crystal & space group & method & density [g cm⁻³] & energy relative to the most stable decomposition products [meV per atom] & E$_{coh}$ per atom [eV/atom] & Fermi-level density of states [per eV per atom] \\
\hline
La5RuPb3 & P63/mcm & DFT-r2SCAN & 8.03 & 52 & 4.50 & 0.79 \\